First-principles data

With PBEsol, we obtain for tetragonal (P42/nmc) HfO2 with La on 3.12% of the cation sites and V on 3.12% of the cation sites (stress-free, one quasi-random Hf30LaVO64 cell) (remark: not checked against measurements; the tetragonal cell is distorted, and is tetragonal only on average) a pseudocubic lattice parameter, shortest axis of 5.067 Å, an intermediate pseudocubic lattice constant of 5.077 Å and a longest pseudocubic lattice parameter of 5.210 Å.

With PBEsol on HSE06 geometries, we obtain for N on O's site next to Zn on Ga's site in β-Ga2O3 [C2/m] (charge +3, spin 1/2, on the Ga site with 4 O at a mean 1.84 Å and the O site with 3 Ga at a mean 1.91 Å, about Cs symmetry, nucleus: Zn with 3 O at 1.85 to 1.92 Å, part of the defect, 2.35 Å from the atom with the most spin) (remark: the isotropic part lacks core polarization) an isotropic part of the zinc-67 hyperfine coupling of -2.41 MHz and a ⁶⁷Zn anisotropic hyperfine constant b (A∥ = a + 2b) of 3.34 MHz.

Calculations on the hafnium–phosphorus complex (Hf_Si–P_Si) in quartz (SiO2) [No. 154] (charge 0, spin 1/2, about C1 symmetry, nucleus: Si with 4 O at 1.61 to 1.62 Å, 3.04 Å from the atom with the most spin) with HSE06 (remark: this charge is never the stable one; the isotropic part lacks core polarization) yield a ²⁹Si A-tensor principal component of least magnitude of -31.4 MHz, a ²⁹Si principal hyperfine coupling constant (intermediate in magnitude) of -31.6 MHz and a largest-magnitude principal value of the ²⁹Si hyperfine tensor of -41.1 MHz.

Calculations on the reaction C (second layer) + Si (top layer) → C (top layer) + Si (second layer) (direct exchange between the top two layers; the two bonded atoms swap places directly, with no adatom or vacancy to help) on chlorine-passivated silicon (001) 2×1 surface at +1.5% strain parallel to the surface (2.44 nm² cell) with HSE06-D3(BJ)//r²SCAN+rVV10 (remark: not checked against measurements) yield a backward barrier, largest climb from a minimum to a saddle of 1.62 eV.

Calculations on the scandium–silicon complex (Sc_Hf–Si_Hf) in monoclinic HfO2 (in its lowest form at each charge) with HSE06 (remark: the supercell may bias an open shell's anisotropy; not checked against measurements) yield a ∂E^f/∂ε_biax, (001) plane, tensile ε > 0, q = -2, EF = VBM of -87 meV/% and a dE_f/dε (uniaxial stress ∥ [100], tensile ε > 0, q = -2, EF = E_VBM) of -120 meV/%.

Calculations on the aluminum–copper complex (Al_Zn–Cu_Zn) in wurtzite ZnO (charge +1, spin 1/2, about Cs symmetry, nucleus: Al with 4 O at 1.77 to 1.79 Å, part of the defect, 3.28 Å from the atom with the most spin) with HSE06 (remark: the isotropic part lacks core polarization) yield a ²⁷Al Fermi contact coupling A_iso of -0.25 MHz and a b(²⁷Al) = (A∥ − A_iso)/2 of 0.56 MHz.

Calculations on the isolated neutral Re–Tl diatomic system (lowest electronic state found) with scalar-relativistic r²SCAN yield a highest occupied molecular orbital (HOMO) energy at r = 1 Å of -5.17 eV, a highest occupied molecular orbital (HOMO) energy at r = 1.1 Å of -4.92 eV, a highest occupied molecular orbital (HOMO) energy at r = 1.2 Å of -4.72 eV, a highest occupied molecular orbital (HOMO) energy at r = 1.3 Å of -4.63 eV, a highest occupied molecular orbital (HOMO) energy at r = 1.4 Å of -4.74 eV and a highest occupied molecular orbital (HOMO) energy at r = 1.5 Å of -4.63 eV.

Calculations on the V_N–Br complex in ZrN [No. 225] (Br next to 6 Zr and 12 N, including the vacancy's formation, Br taken from HBr with release of H2, removed N referred to the pure element) with PBEsol on rescaled r²SCAN geometries (remark: not checked against measurements) yield a heat of solution without zero-point correction of 6.64 eV and a solution energy including r2SCAN zero-point energy of 6.66 eV.